First-principles data

Pt₅CuSi (space group #123); r2SCAN+SOC; formation enthalpy -0.3 eV per atom
Tl₂Te₅ (space group #12); r2SCAN; formation enthalpy -0.2 eV per atom
HfS (space group P63/mmc); MS-PBEl; formation enthalpy -1.4 eV per atom
Hf₃PtS₇Se (space group #156); r2SCAN+D3(BJ); formation enthalpy -1.5 eV per atom
RuNi₃GeSi₃ (space group #146); r2SCAN (remark: doubtful: it includes the strain energy of another functional's geometry); formation enthalpy -0.4 eV per atom
Ca₂Ni₂O₅ (space group #123); HSE06; formation enthalpy -1.8 eV per atom
Nb3VTe8 (space group P-6m2); HSE06+D3(BJ); formation enthalpy -0.5 eV per atom
MnAl₆Ge₂ (space group #189); HSE06 (remark: doubtful: it includes the strain energy of another functional's geometry); formation enthalpy 0.1 eV per atom